Simulation summary

| Crystal | Case | Theory | Remark | Defect formation energy E^f[X^q] for q = +1 [eV] |
|---|---|---|---|---|
| substitutional Cl at the O site in amorphous InGaZnO4 quenched at 270 K/ps | O position with first-shell Ga at 1.90, 2.04 Å and In at 2.12, 2.30 Å in the undefected host, E_F at the CB minimum, (1/2)Cl2 and (1/2)O2 as energy references | HISS | a learned potential made the glass; not checked against measurements; one site in one model; includes a lasting rearrangement of the glass | 2.66 |